First-principles data

ordered Zr3Se0.5S1.5 [Amm2, no. 38]; PET-MAD-S 1.6 (machine-learned potential); E_form -1.38 eV/atom
CsCo2P2 [I4/mmm, no. 139]; LDA (remark: doubtful: it includes the strain energy of another functional's geometry); E_form -0.63 eV/atom
ordered Cd0.5Zn0.5S [Pmn21, no. 31]; PBEsol; E_form -0.72 eV/atom
IrNi2AgO6 [R3, no. 146]; vdW-DF2 (remark: doubtful: it includes the strain energy of another functional's geometry); E_form -0.78 eV/atom
TiZr2TaSe8 [P2/m, no. 10]; r2SCAN+D3(BJ); E_form -1.32 eV/atom
ordered TiTa0.5Nb0.5C2 [P4mm, no. 99]; r2SCAN+SOC (remark: doubtful: it includes the strain energy of another functional's geometry); E_form -0.92 eV/atom
YInSn [P3m1]; PBEsol; E_form -0.47 eV/atom
BaSrSi [Pnma, no. 62]; MACE-MPA-0 (machine-learned potential); E_form -0.36 eV/atom
strontium peroxide [Immm, no. 71]; PBEsol+D3(BJ) (remark: doubtful: it includes the strain energy of another functional's geometry); E_form -2.05 eV/atom [observed: SrO2 (I4/mmm): formation enthalpy = -153.6 kcal/mol (298 K)]
CaPtP [P-6m2, no. 187]; PBEsol; E_form -1.15 eV/atom
LiCaCoH6 [F-43m, no. 216]; LDA (remark: doubtful: it includes the strain energy of another functional's geometry); E_form -0.61 eV/atom
Sr2CuGaO3S [P4/nmm, no. 129]; r2SCAN; E_form -2.22 eV/atom